Calculated properties

* Sb$_2$AsSe$_2$ (C2/m, #12): HSE06 hybrid DFT calculated smallest direct gap 0.52 eV
* Ba$_2$CuO$_2$Br (R$\bar{3}$m, #166): HSE06 hybrid DFT calculated smallest direct gap 3.82 eV
* Ba$_2$SnSe$_3$F$_2$ (Pnma, #62): HSE06 hybrid DFT calculated smallest direct gap 2.78 eV
* Fe$_{13}$Ga$_3$ intermetallic (Amm2, #38), (011) surface plane: r2SCAN meta-GGA surface formation energy 2.06 J/m²